We ran r2SCAN on NiSnAs (P2₁/c, No. 14) and found that its volume is 18.0 Å³/atom.

We ran r2SCAN on Cu₅Au₂Ga₂ (P1̄, No. 2) and found that its colour CIELAB (L*) is 86, its colour CIELAB (a*) is 0.00, its colour CIELAB (b*) is 6 and its colour CIELAB (C*) is 6.

We ran r2SCAN on Rb₂LaSmO₄ (P2/m, No. 10) and found that its electron mass (at 11° from [10−1]) is 0.62 m_e, its electron mass (at 15° from [101]) is 0.70 m_e and its electron mass (along b) is 0.71 m_e.

We ran r2SCAN on Y5Mn2Bi (I4/mcm) and found that its largest spin moment within a sphere is 3.85 μB and its best other order less best altermagnet is -246 meV per magnetic atom.